Simulation summary

| Formula | Space group | System | Functional | Remark | Result |
|---|---|---|---|---|---|
| amorphous mixed oxide of indium, gallium and zinc in the atomic proportions 2:3:1 | - | 12 O atoms (those within 4 Å of the defect) at interstitial H (charge -1; as H on metal; nearest metals In at 1.8 Å, Ga at 1.9 Å, In at 2.5 Å, Zn at 2.6 Å and In at 3.2 Å) | DFT-r2SCAN | not checked against measurements; a learned potential made the glass; usually not the lowest form at this charge; without the cell's charged background, about 0.2 eV higher per unit of positive charge | mean O 1s ΔBE (initial state, same atoms, defective minus defect-free) -0.02 eV |
| SiF3CH3 adspecies on the Si termination of Mo5Si3(110) | - | - | r2SCAN+rVV10//rev-vdW-DF2 | the same calculation in rev-vdW-DF2 missed its lab check | binding energy to the surface (negative if bound) -0.34 eV; E_f (vs. CH4(g), SiH4(g), HF(g), H2(g)) -4.46 eV |
| Al(hfac)I adsorbed on Al/Cu-terminated η2-CuAl(001) (axes b < c < a) | - | hfac: hexafluoroacetylacetonate | optB88-vdW//rev-vdW-DF2 | the same calculation in rev-vdW-DF2 missed its lab check | E_form (ref. Al(s), HI(g), H2O(g), CH4(g), HF(g), H2(g)) 3.49 eV |
| (101)-oriented alpha-cristobalite SiO2 with 4.9 Q3 Si-OH surface sites per nm² | - | band of the skeletal bend at W bonded to five F and O (mixed with the torsion of OH bonded to Si; one mode per cell) at the reacting site after the step O-SiMe3* + WF6 → O-WF5* + SiMe3F (earlier: SiMe3(NMe2) binds at O-H and loses NMe2 as HNMe2), supercell cross-section 1.6 nm² | DFT-PBEsol | not checked against measurements; the product may have lower forms; less sure, as it couples to atoms that were held; rough, from few k-points | per-cell infrared absorption intensity summed over x and y in the surface plane 8.7 km/mol |
| Ge(OH)F2-OSiH3 + OH⁻ reaction (aqueous, Ge-O cleavage, SiGe oxide cluster model) | - | microsolvated by 3 extra waters, 1 mol/L etchant, associative route | PBE0-D3(BJ)/SMD//B3LYP-D4 | this method missed its lab check; the change with temperature is unreliable | base-10 logarithm of the per-bond Eyring rate in s⁻¹ at 80 °C and an etchant concentration of 1 mol L⁻¹ 4.6 |
| amorphous Ga-Zn oxide (Ga:Zn = 1:5) | - | O atom (bonded to 1 Ga and 2 Zn; 2.73 Å from the defect) at interstitial H (charge +1; as a hydroxyl; nearest metals Zn at 2.5 Å, Ga at 2.5 Å, Zn at 2.5 Å, Zn at 2.6 Å and Zn at 2.7 Å) | HSE06 on r2SCAN geometries | such values missed their lab check; a learned potential made the glass | ¹⁷O quadrupolar coupling constant C_Q 5.24 MHz |
| reactant-side complex along the gas-phase abstraction path from Hf(CH3O)4 + NH2 to Hf(CH3O)3(HCHO) + NH3 | - | multiplicity: doublet | PW6B95-D3(BJ)//ωB97X-D3(BJ) | not checked against measurements | enthalpy relative to the separated reactants at 298 K -38.9 kJ/mol |
| aqueous 1:1 reaction between [TiO(C2H4NO2)(OH)3(H2O)]²⁻ and neutral C2H5NO2 yielding [TiO(C2H4NO2)2(OH)2]²⁻ with loss of 2 H2O | - | ligand, in any protonation state: glycinate | ωB97M-V/SMD//B3LYP-D4 with no outer waters | not checked against measurements, and ωB97M-V/SMD's mean absolute error on binding constants is 9.3 log units | log_10 K (25 °C) 8.6; standard Gibbs energy of reaction (ΔrG°) at 25 °C -49.1 kJ/mol |
| aqueous-phase scission of the zirconium–oxygen bond in Zr(OH)F2-OZr(OH)3 (a molecular model for ZrO2) by H2O2 (whose oxygen–oxygen bond stays intact) | - | 3 added explicit waters, c(etchant) = 1 mol/L, via initial addition of the new group to the metal | ωB97M-V/SMD//B3LYP-D4 | this method missed its lab check; the change with temperature is unreliable; the metal has fewer neighbors than in many solids, so may react far more easily than its film; the metal may hold too few waters; ωB97M-V's barriers on metals are below measured ones; forms with a further bridge, which can be much lower, were left out | Gibbs free energy of activation ΔG‡ at 80 °C for the greatest climb from the reactants or any previously reached minimum 67.4 kJ/mol; base-10 logarithm of the per-bond Eyring rate in s⁻¹ at 80 °C and an etchant concentration of 1 mol L⁻¹ 2.9 |
| monoclinic HfO2 | P21/c | N on O's site next to Nb on Hf's site, charge -1, spin 1/2, on the O site with 4 Hf at a mean 2.20 Å, about C1 symmetry, nucleus: O with 2 Hf at 2.03 to 2.12 Å and 1 Nb at 2.10 Å, 2.1 Å from the atom with the most spin | DFT-HSE06 | - | isotropic ¹⁷O HFCC 3.76 MHz; electron–nuclear dipolar coupling constant T for ¹⁷O (A∥ = A_iso + 2T) -2.94 MHz; spin-up minus spin-down electron count in the atom's Voronoi cell 0.030 electrons; PAW-sphere p spin population of the atom 0.004 electrons |
| pristine Ge(100) in the p(2×2) buckled-dimer reconstruction after an uptake of 1.6 O atoms nm⁻² | - | recoil ejection of GeO from the surface, GeO kicked as a unit along the outward surface normal, shared ligands included, bound by 3 Ge-Ge, 1 Ge-O and 1 O-Ge bonds, Ge 0.82 Å below the topmost atom, 1.28 nm² supercell, T = 0 K | PBEsol on r2SCAN geometries | the same calculation in r2SCAN missed its lab check on differences between elements' cohesive energies | energy required to fully detach neutral GeO without re-optimisation of either fragment 5.11 eV |
| an O vacancy near the interface of HfO2 on GaAs(110) | - | 4.2 Å into the amorphous HfO2 from interface 1, the upper (110) face of GaAs against HfO2, at a site bonded to 4 Hf | TASK | one site in one model; one charge is only metastable; the glass itself may hold the carrier; includes a wider rearrangement of the stack; the same calculation in HSE06 missed its lab check | defect transition level (-1/-2) above EV of GaAs 1.86 eV |
| otherwise H-passivated Si(001)-(2×1) surface | - | band of the antisymmetric Si-H stretch of SiH3 bonded to Si (one mode per cell) at the reacting site after the step Si2H6(g) → SiH3* + SiH3* (at neighbouring atoms of two dimers in one row (bare Si and bare Ge)), supercell cross-section 2.4 nm² | r2SCAN+rVV10 | not checked against measurements; the product may have lower forms | IR intensity per cell from the dynamic dipole normal to the surface 16 km/mol |
| rhombohedral (R3m) InGaZnO4 in which 4% of the Zn is replaced by Sb ([Sb] = 4.9×10²⁰ cm⁻³) | - | gallium and zinc occupying different crystal layers, neutral dopant superlattice, r2SCAN cell parameters of the undoped host, site symmetry m (Cs), SOC excluded | TASK on r2SCAN geometries | the same calculation in HSE06 missed its lab check | calculated doping-induced band gap change between the host-like band edges 0.171 eV |
| bare Ir(111) | - | ordered monolayer of the sulfonic acid C8H18O3S (R-SO3H → RSO3* + ½ H2, R = octyl), 5.24 molecules per nm², 1 per cell | r2SCAN+rVV10 on rev-vdW-DF2 geometries | not checked against measurements | work function of the bare surface 5.64 eV |
| interstitial N2 molecule in amorphous In-Ga-Zn oxide (In:Ga:Zn = 5:1:6) | - | N2 molecule with both N atoms unattached to metals, charge state 0 | DFT-r2SCAN | a learned potential made the glass | internuclear separation of the bonded N–N pair 1.096 Å; harmonic frequency of the defect's highest localized mode with the host clamped 2358 cm^-1; mean Bader charge on those nitrogen atoms -0.05 e |
| TaN/Al0.67Sc0.33N/TaN stack in short circuit ((0001)-oriented wurtzite film, Ta-terminated (111) electrodes) | - | 8 cation planes thick, ordered alloy with zigzag chains of the rarer cation, rock-salt TaN strained to fit the film, abrupt single-domain model, polarized from bottom to top, with one N moved from the film's outermost layer into the electrode at the top interface, one per 55 Å², neutral cell, planes counted from the interface that the polarization points away from | r2SCAN+rVV10 | not checked against measurements; the electrode is strained by up to 5.4%; an electrode reconstructed; the defect may be spread over several sites | defect-induced Δ(E_band − EF) in cation plane 1 -0.06 eV; defect-induced Δ(E_band − EF) in cation plane 2 -0.03 eV; defect-induced Δ(E_band − EF) in cation plane 3 -0.02 eV; defect-induced Δ(E_band − EF) in cation plane 4 0.01 eV; defect-induced Δ(E_band − EF) in cation plane 5 0.01 eV; defect-induced Δ(E_band − EF) in cation plane 6 0.04 eV |
| baddeleyite (ZrO2) | - | complex formed by magnesium replacing zirconium and nitrogen replacing oxygen, charge 0, spin 1/2, on the O site with 3 Zr at a mean 2.09 Å, about C1 symmetry, nucleus: Zr with 6 O at 2.11 to 2.22 Å and 1 N at 2.24 Å, 2.24 Å from the atom with the most spin | PBEsol on HSE06 geometries | the isotropic part lacks core polarization | ⁹¹Zr anisotropic hyperfine coupling constant b (A∥ = a + 2b) 0.50 MHz |
| the gas-phase reaction Ru(C2H5)Cp(CO)2 + Si(OH)2(OSiH3)2 → Ru(OSi(OH)(OSiH3)2)Cp(CO)2 + C2H6 | - | second reactant: a molecular model of a geminal silanol; surface modeled: silica | r2SCAN-D4//ωB97X-D3(BJ) | not checked against measurements; DFT didn't confirm the whole path | relative enthalpy ΔH of the singlet TS in step 1 of 2 at 298 K (separated reactants as zero) 118.1 kJ/mol |
| Al | Fm-3m | randomly distributed substitutional Pt on Al sites, concentration of 12.0 per 100 host sites | DFT-PBEsol | - | typical spacing from one platinum atom to the closest other platinum atom 3.14 Å; typical separation of Pt from its nearest Al neighbour 2.64 Å; typical spacing from one aluminum atom to the closest other aluminum atom 2.75 Å |
| HF-mediated Ge–Si bond scission in the SiGe model cluster Ge(OH)F2-SiH3 in water | - | microsolvated by 3 extra waters, 1 mol/L etchant, associative route | PBE0-D3(BJ)/SMD//B3LYP-D4 | this method missed its lab check; ωB97M-V's barriers for Ge and SiGe are far above those from measured etch rates | Gibbs free energy of activation ΔG‡ at 25 °C for the greatest climb from the reactants or any previously reached minimum 188.4 kJ/mol; base-10 logarithm of the per-bond Eyring rate in s⁻¹ at 25 °C and an etchant concentration of 1 mol L⁻¹ -20.2 |
| an uncharged 180° domain wall in an NbOI2-type monolayer of NbOFCl (Cl and F on alternate bridges, with the metals paired across Cl) | - | started within a pair of chains, two walls per 2 cells | r2SCAN+rVV10 | not checked against measurements; the wall may be at a saddle, and functionals differ widely | domain wall energy (negative if stripe domains are favored) -1.08 meV/Å; peak polar displacement between the walls normalised to that of the uniformly polarised layer 1.03 |
| reaction Rh(cyclo[CCH2CH2CHCHCH2CH2CH])(acac)* → Rh(acac)* + cyclo[CCH2CH2CHCHCH2CH2CH]* on Rh(211) | - | acac: acetylacetonate | harmonic transition-state theory on RPBE//rev-vdW-DF2 | - | log10 of the reverse reaction rate per site in s⁻¹ at unit coverages and 300 °C 6.9 |
| gas-phase dissociative ionization e⁻ + NbF5(OMe2) → NbF5 + Me2O⁺ + 2 e⁻ | - | - | B2GP-PLYP-D3(BJ)//ωB97X-D3(BJ) | not checked against measurements | thermodynamic energy threshold E_thr at 0 K 10.88 eV |